Computed values

| crystal | space group | system | theory | remark | e²qQ/h for ¹⁷O [MHz] | Voronoi spin population of the atom [electrons] |
|---|---|---|---|---|---|---|
| monoclinic hafnium oxide | - | Be replacing Hf, charge -1, spin 1/2, about C1 symmetry, nucleus: O with 3 Hf at 2.05 to 2.10 Å, 2.83 Å from the atom with the most spin | r2SCAN on HSE06 geometries | this charge is never the stable one | 0.90 | 0.017 |
| α-alumina | R-3c, no. 167 | Os replacing Al, charge -2, spin 1/2, about C1 symmetry, nucleus: O with 4 Al at 1.79 to 2.08 Å, 4.34 Å from the atom with the most spin | r2SCAN on HSE06 geometries | this charge is never the stable one | -2.18 | 0.004 |